scalar-relativistic ωB97M-V gives an isolated neutral Pd–Te atom pair (lowest-energy electronic solution found, vs. two non-interacting atoms) (remark: not checked against measurements) a two-body interaction energy at 0.8 Å separation of 664.4 eV, a two-body interaction energy at 0.9 Å separation of 418.3 eV, a two-body interaction energy at 1 Å separation of 269.8 eV, a two-body interaction energy at 1.1 Å separation of 174.2 eV, a two-body interaction energy at 1.2 Å separation of 111.3 eV and a two-body interaction energy at 1.3 Å separation of 70.98 eV. scalar-relativistic r2SCAN gives an isolated neutral Be–V atom pair (lowest-energy electronic solution found, vs. two non-interacting atoms) (remark: not checked against measurements) a two-body interaction energy at 0.07 Å separation of 11606.3 eV, a two-body interaction energy at 0.1 Å separation of 6850.3 eV, a two-body interaction energy at 0.125 Å separation of 4821.3 eV, a two-body interaction energy at 0.15 Å separation of 3568.3 eV, a two-body interaction energy at 0.2 Å separation of 2126.8 eV and a two-body interaction energy at 0.25 Å separation of 1345.4 eV. scalar-relativistic PBE0 gives an isolated neutral As–Sn atom pair (lowest-energy electronic solution found, vs. two non-interacting atoms) (remark: not checked against measurements) a two-body interaction energy at 2.2 Å separation of -2.151 eV. scalar-relativistic PBE0 gives an isolated neutral Cr–As atom pair (lowest-energy electronic solution found, vs. two non-interacting atoms) (remark: not checked against measurements) a two-body interaction energy at 0.25 Å separation of 8422.4 eV, a two-body interaction energy at 0.3 Å separation of 5480.6 eV, a two-body interaction energy at 0.35 Å separation of 3780.2 eV, a two-body interaction energy at 0.4 Å separation of 2606.4 eV, a two-body interaction energy at 0.45 Å separation of 1805.3 eV and a two-body interaction energy at 0.5 Å separation of 1286.6 eV. scalar-relativistic ωB97M-V predicts that an isolated neutral S–Ag atom pair (lowest-energy electronic solution found, vs. two non-interacting atoms) (remark: not checked against measurements) has a two-body interaction energy at 2 Å separation of -1.698 eV and a two-body interaction energy at 2.2 Å separation of -2.356 eV. scalar-relativistic LDA gives an isolated neutral Ar–Os atom pair (lowest-energy electronic solution found, vs. two non-interacting atoms) (remark: not checked against measurements; lacks spin-orbit coupling, which matters here) a two-body interaction energy at 1.6 Å separation of 9.099 eV, a two-body interaction energy at 1.8 Å separation of 3.366 eV, a two-body interaction energy at 2 Å separation of 1.135 eV, a two-body interaction energy at 2.2 Å separation of 0.581 eV, a two-body interaction energy at 2.4 Å separation of 0.228 eV and a two-body interaction energy at 2.6 Å separation of 0.041 eV. scalar-relativistic MP2 predicts that an isolated neutral Rb–In atom pair (lowest-energy electronic solution found, vs. two non-interacting atoms) (remark: not checked against measurements) has a two-body interaction energy at 0.9 Å separation of 343.6 eV, a two-body interaction energy at 1 Å separation of 217.9 eV, a two-body interaction energy at 1.1 Å separation of 143.1 eV, a two-body interaction energy at 1.2 Å separation of 96.62 eV, a two-body interaction energy at 1.3 Å separation of 66.52 eV and a two-body interaction energy at 1.4 Å separation of 46.37 eV. scalar-relativistic ωB97M-V gives an isolated neutral Sr–Y atom pair (lowest-energy electronic solution found, vs. two non-interacting atoms) (remark: not checked against measurements) a two-body interaction energy at 1.3 Å separation of 66.85 eV, a two-body interaction energy at 1.4 Å separation of 46.64 eV, a two-body interaction energy at 1.5 Å separation of 32.80 eV, a two-body interaction energy at 1.6 Å separation of 23.13 eV, a two-body interaction energy at 1.8 Å separation of 11.72 eV and a two-body interaction energy at 2 Å separation of 6.208 eV. scalar-relativistic ωB97M-V gives an isolated neutral Ta–Ir atom pair (lowest-energy electronic solution found, vs. two non-interacting atoms) (remark: not checked against measurements; lacks spin-orbit coupling, which matters here) a two-body interaction energy at 1.8 Å separation of -1.336 eV and a two-body interaction energy at 2 Å separation of -4.021 eV. scalar-relativistic MP2 predicts that an isolated neutral O–Tl atom pair (lowest-energy electronic solution found, vs. two non-interacting atoms) (remark: not checked against measurements; lacks spin-orbit coupling, which matters here) has a two-body interaction energy at 0.8 Å separation of 196.1 eV, a two-body interaction energy at 0.9 Å separation of 120.1 eV, a two-body interaction energy at 1 Å separation of 74.00 eV, a two-body interaction energy at 1.1 Å separation of 44.50 eV, a two-body interaction energy at 1.2 Å separation of 25.71 eV and a two-body interaction energy at 1.3 Å separation of 13.83 eV. scalar-relativistic Hartree-Fock predicts that an isolated pair of neutral Fe and Kr atoms (lowest electronic state found, relative to the separate atoms) (remark: not checked against measurements) has a two-body interaction energy at 2 Å separation of 4.032 eV, a two-body interaction energy at 2.2 Å separation of 2.437 eV, a two-body interaction energy at 2.4 Å separation of 1.556 eV, a two-body interaction energy at 2.6 Å separation of 1.031 eV, a two-body interaction energy at 2.8 Å separation of 0.696 eV and a two-body interaction energy at 3 Å separation of 0.471 eV. scalar-relativistic r2SCAN gives an isolated neutral Ge–Kr atom pair (lowest-energy electronic solution found, vs. two non-interacting atoms) (remark: not checked against measurements) a two-body interaction energy at 2 Å separation of 2.742 eV, a two-body interaction energy at 2.2 Å separation of 1.143 eV, a two-body interaction energy at 2.4 Å separation of 0.402 eV, a two-body interaction energy at 2.6 Å separation of 0.078 eV and a two-body interaction energy at 2.8 Å separation of -0.049 eV. scalar-relativistic PBE0 predicts that an isolated neutral Ar–Xe atom pair (lowest-energy electronic solution found, vs. two non-interacting atoms) (remark: the same calculation in r2SCAN missed its lab check on noble gases' repulsion below 80 eV) has a two-body interaction energy at 1.2 Å separation of 94.88 eV, a two-body interaction energy at 1.3 Å separation of 67.44 eV, a two-body interaction energy at 1.4 Å separation of 48.53 eV, a two-body interaction energy at 1.5 Å separation of 35.82 eV, a two-body interaction energy at 1.6 Å separation of 26.94 eV and a two-body interaction energy at 1.8 Å separation of 15.43 eV. scalar-relativistic ωB97M-V gives an isolated neutral Ar–I atom pair (lowest-energy electronic solution found, vs. two non-interacting atoms) (remark: not checked against measurements) a two-body interaction energy at 0.25 Å separation of 9869.1 eV, a two-body interaction energy at 0.3 Å separation of 6525.8 eV, a two-body interaction energy at 0.35 Å separation of 4405.0 eV, a two-body interaction energy at 0.4 Å separation of 3097.9 eV, a two-body interaction energy at 0.45 Å separation of 2258.2 eV and a two-body interaction energy at 0.5 Å separation of 1698.5 eV. scalar-relativistic MP2 gives an isolated neutral B–Hf atom pair (lowest-energy electronic solution found, vs. two non-interacting atoms) (remark: not checked against measurements; lacks spin-orbit coupling, which matters here) a two-body interaction energy at 1.5 Å separation of 1.308 eV and a two-body interaction energy at 1.8 Å separation of -1.935 eV. scalar-relativistic r2SCAN gives an isolated neutral B–Rb atom pair (lowest-energy electronic solution found, vs. two non-interacting atoms) (remark: not checked against measurements) a two-body interaction energy at 0.125 Å separation of 8775.7 eV, a two-body interaction energy at 0.15 Å separation of 6332.9 eV, a two-body interaction energy at 0.2 Å separation of 3650.4 eV, a two-body interaction energy at 0.25 Å separation of 2345.4 eV, a two-body interaction energy at 0.3 Å separation of 1617.1 eV and a two-body interaction energy at 0.35 Å separation of 1137.5 eV.